First-principles data

## Zr2OsCo (R-3m), +3% biaxial strain in the (110) plane
HISS results
remark: not the ground state
calculated Eg: 0.0 eV

## AgAl₂AuS₄ (P222₁, no. 17)
DFT-LDA results
calculated Eg: 1.4 eV

## Ag₂Mg₂Sr (I4/mmm, no. 139)
GGA-PBEsol results
calculated Eg: 0.0 eV

## C₁₂H₁₂N₂Te₂ (P1̄, no. 2), at a pressure of 3 GPa
HSE06+D3 results
calculated Eg: 2.0 eV